Computed values

[SCAN+rVV10] AlInScAg in Pmmm, +0.75% axial strain in the [010] direction: density of states within about 0.2 eV of the Fermi level = 0.484 states/eV per atom, mean Fermi velocity = 6.618 10⁵ m/s, energy relative to the unstrained cell = 0.271 meV/atom, uniaxial stress, positive in tension = 0.940 GPa
[BEEF-vdW] CuPdZr₂ in P4/mmm, +2% axial strain in the [110] direction: density of states within about 0.2 eV of the Fermi level = 1.125 states/eV per atom, mean Fermi velocity = 3.298 10⁵ m/s, energy relative to the unstrained cell = 1.804 meV/atom, uniaxial stress, positive in tension = 1.760 GPa
[WC] EuSi₂ (europium disilicide) in I4₁/amd: density of states within about 0.2 eV of the Fermi level = 0.580 states/eV per atom, spin polarisation near the Fermi level = 47.06 %, largest spin moment on one atom = 6.604 μB
[DFT (PBEsol)] Fe₃Mo₅ in Cmmm: density of states within about 0.2 eV of the Fermi level = 0.891 states/eV per atom, spin polarisation near the Fermi level = 33.01 %, largest spin moment on one atom = 1.889 μB
[GAM] V9Cu in Cmmm: density of states within about 0.2 eV of the Fermi level = 1.629 states/eV per atom
[SCAN] L12 titanium trialuminide: density of states within about 0.2 eV of the Fermi level = 0.559 states/eV per atom, mean Fermi velocity = 5.258 10⁵ m/s
[SOGGA11] Cr2TiTe2Se2 in Cm: density of states within about 0.2 eV of the Fermi level = 0.614 states/eV per atom, spin polarisation near the Fermi level = 37.14 %, largest spin moment on one atom = 3.093 μB
[DFT (PBEsol)] NiZr₄ in I4/mmm: density of states within about 0.2 eV of the Fermi level = 1.036 states/eV per atom
[hybrid DFT (HSE06)] RuNiAl₃ in P3m1: density of states within about 0.2 eV of the Fermi level = 0.504 states/eV per atom, shear modulus (Hill average) = 64.87 GPa, Young's modulus (Hill average) = 169.8 GPa, elastic constant C11 = 222.9 GPa, elastic constant C12 = 97.13 GPa, elastic constant C13 = 101.9 GPa
[MS0] Hf2Ir2Co2InAl in P-4m2: density of states within about 0.2 eV of the Fermi level = 0.258 states/eV per atom, spin polarisation near the Fermi level = 96.30 %, largest spin moment on one atom = 1.369 μB
[DFT-LDA] Al₂CuNiCo in P3m1, under 9 GPa pressure: density of states within about 0.2 eV of the Fermi level = 0.530 states/eV per atom
[r2SCAN+SOC] FeCrV₂ in Fm3̄m (remark: doubtful: a missing or small moment may come from starting with too little spin, or none): density of states within about 0.2 eV of the Fermi level = 0.356 states/eV per atom